Computed values

Formula, Symmetry, Method, Enthalpy of formation [eV/atom]
RbSbSiO5, Pna2_1, DFT (r2SCAN), -2.29
Pd4CuH2, Immm, DFT (r2SCAN), -0.06
Pt5SbSe3, P-1, DFT (r2SCAN), -0.37
Mn2BiTe, P4/nmm, DFT (r2SCAN), -0.17
Ba2U3O11, Cm, r2SCAN+U, -3.34
PaAuSn, P6_3/mmc, DFT (PBEsol), -0.35
BePd2S3, P-4m2, DFT (r2SCAN), -0.71
TaVCo2Si2, Pmn21, DFT (r2SCAN), -0.60
GeSiB23As23, P3m1, r2SCAN+rVV10, -0.08
CrMoO3, R-3, r2SCAN+U, -2.15
Sb6Te13, R-3m, rev-vdW-DF2, -0.05
Be2Ga2O5, Ima2, DFT (PBEsol), -2.14